polar o-phase (Pca21) Hf₀.₅Zr₀.₅O₂ (011) film with 8 layers of metal ions and vacuum on both sides, polar axis c, Hf and Zr in alternate planes, with 3 NH3 taken up on each face per 37 Å² cell | LDA on r2SCAN+rVV10 geometries (remark: not checked against measurements; some molecules are loosely bound and turn easily; sensitive to the arrangement of H) | vacuum level step across the film (positive-polarization side minus negative-polarization side) -0.78 eV
polar o-phase (Pca21) HfO₂ (101) film with 8 layers of metal ions and vacuum on both sides, polar axis c, with 1 × (O replaced by N on the positive face and H⁺ added on the negative face) per 36 Å² cell | LDA on r2SCAN+rVV10 geometries (remark: not checked against measurements; sensitive to the arrangement of H) | vacuum level step across the film (positive-polarization side minus negative-polarization side) 0.69 eV
polar o-phase (Pca21) ZrO₂ (111) film with 5 layers of metal ions and vacuum on both sides, polar axis c, with 1 × (OH⁻ added on the positive face and H⁺ added on the negative face) per 46 Å² cell | LDA on r2SCAN+rVV10 geometries (remark: not checked against measurements; sensitive to the arrangement of H) | vacuum level step across the film (positive-polarization side minus negative-polarization side) 0.36 eV